LDA gives CSn [P63mc, no. 186] a theoretical VBM–CBM gap of 0.85 eV.